DFT results

ordered RbTa0.5Nb0.5O3 (Fm-3m, no. 225)
functional: PBEsol
lowest optical phonon frequency at Γ (imaginary shown as negative): -164.1 cm⁻¹
mean high-frequency relative permittivity: 6.303
n∞ (orientational average): 2.511
ne − no: 0.000

RuHfSr2O6 (P4/mmm, no. 123)
functional: MACE-MPA-0 (machine-learned potential)
remark: not the ground state
lowest optical phonon frequency at Γ (imaginary shown as negative): -36.43 cm⁻¹

CdSiMoO6 (P312), +3.6% uniaxial strain along [1-100], other dimensions held
functional: PBEsol
lowest optical phonon frequency at Γ (imaginary shown as negative): -43.19 cm⁻¹
mean high-frequency relative permittivity: 5.481
n∞ (orientational average): 2.341

Pd2CoNi (P-6m2)
functional: EAM (force field)
lowest optical phonon frequency at Γ (imaginary shown as negative): 61.03 cm⁻¹